| Compound | Space group | Theory | Calculated difference between the minimum direct gap and the fundamental gap with the TASK functional [eV] |
|---|---|---|---|
| HfGeSe3 | R3m | TASK | 1.00 |
| TiO2 | #137 | TASK | 0.06 |
| AgGa2AsS2 | I-4m2 | TASK | 0.00 |
| ilmenite-type TiSnO3 | - | TASK | 0.30 |
| Ti3Sn7O20 | #65 | TASK | 0.00 |
| GaAl2Si2As3 | #186 | TASK | 0.38 |
| SnGeSiO6 | P312 | TASK | 0.10 |
| ZnGe2B12 | Pnma | TASK | 0.06 |
| MgSi5C5 | #156 | TASK | 2.05 |
| Cd2ZnO3 | #44 | TASK | 0.00 |
| MoSiP2S | #156 | TASK | 0.69 |
| Mg3Se2S | P63/mmc | TASK | 0.72 |
| BaSr3SnSeS4 | #1 | TASK | 0.02 |
| Mg4InAsSe4 | #160 | TASK | 0.00 |
| wurtzite BeTe | P63mc | TASK | 0.65 |
| ZnSnO2 | #84 | TASK | 0.33 |